{"compound": "FeV", "space_group": "Pm-3m, #221", "system": "element: Fe", "method": "r2SCAN, calibrated", "Mössbauer isomer shift (IS) of iron-57 [mm/s]": -0.33}